| Formula | Symmetry | Case | Theory | Remark | Result |
|---|---|---|---|---|---|
| low-cristobalite SiO2(101) (single-silanol coverage: 4.9 nm⁻²) | - | band of the O-H stretch of weakly hydrogen-bonded OH bonded to Si (one mode per cell) at the reacting site after the step O-SiMe3* + SiH2Cl2 → O-SiH2Cl* + SiMe3Cl (earlier: SiMe3(NMe2) binds at O-H and loses NMe2 as HNMe2), cell area 1.6 nm² | PBEsol | such values missed their lab check in r2SCAN+rVV10; the product may have lower forms | ν̃_harm 3579 cm⁻¹ |
| InGaZnO4 (amorphous, surface OH: 6.9 nm⁻²) | - | band of the antisymmetric W-F stretch of F bonded to W (mixed with the W-O stretch of OH bonded to Ga and W; the lower in wavenumber of 2 such; one mode per cell) at the reacting site after the step O-WF5* + H2O → O-WF4(OH)* + HF (earlier: WF6 binds at O-H and loses F as HF), cell area 1.2 nm² | PBEsol | such values missed their lab check in r2SCAN+rVV10; one small patch, and a learned potential made the glass; the product may have lower forms | ν̃_harm 462 cm⁻¹ |
| hafnium oxide (HfO2) | Pca21 | Si replacing Hf next to an O interstitial (Si_Hf–O_i), charge -2, at a 3-fold site of O, C1 symmetry, local vibrational mode: the 2nd highest of 3 found about its light atoms, mostly of atoms other than the defect's Si and O | HSE06 at r²SCAN's lattice | its lab check passed, but had no case like this; may lie within the host's longitudinal optical band | ν_harm 831 cm⁻¹ |
| silicon (001) (clean, 2x1 reconstruction) | - | band of the scissor of GeH2 bonded to Ge (mixed with the scissor of GeH2 bonded to two Ge; one mode per cell) at the reacting site after the step Ge2H6(g) → Ge2H5* + H* (at the two atoms of one dimer (bare Ge and bare Ge)), cell area 2.4 nm² | PBEsol | the product may have lower forms | ν̃_harm 798 cm⁻¹ |
| β-Si3N4(0001) with surface densities of 6.0 nm⁻² for NH2 and 6.0 nm⁻² for NH | - | band of the antisymmetric Si-N stretch of NH bonded to two Si (one mode per cell) at the reacting site after the step Mo(CO)6 → Mo(CO)5* + CO, cell area 1.5 nm² | r²SCAN+rVV10 | such values missed their lab check in r2SCAN+rVV10; the product may have lower forms; less sure, as it couples to atoms that were held | ν̃_harm 932 cm⁻¹ |
| clean Ge(100)-p(2×2) with buckled dimers | - | band of the C-H stretch of CH3 bonded to N (the lower in wavenumber of 2 such; one mode per cell) at the reacting site after the step Hf(NEtMe)4 → Hf(NEtMe)3* + NEtMe*, cell area 1.3 nm² | r²SCAN+rVV10 | the product may have lower forms | ν̃_harm 2897 cm⁻¹; anharmonicity-corrected wavenumber (Morse model) 2760 cm⁻¹; harmonic frequency of the deuterated isotopologue (D replacing H) 2086 cm⁻¹ |
| bare (110)-oriented Mo | - | band of the C-H stretch of CH bonded to two C and N (2 modes per cell) at the reacting site after the step SiH3(NiPr2) → SiH3* + NiPr2*, cell area 1.1 nm² | PBEsol | such values missed their lab check in r2SCAN+rVV10; the product may have lower forms | intensity-weighted mean harmonic frequency 2555 cm⁻¹ |
| A-type La2O3 | - | Al replacing La next to the O vacancy (Al_La–V_O), charge 0, at a 4-fold site of O, C1 but nearly Cs symmetry, local vibrational mode: the highest of 2, mainly a stretch of O-Al | PBEsol at r²SCAN's lattice | its lab check passed, but had no case like this; may lie within the host's longitudinal optical band | ν_harm 547 cm⁻¹ |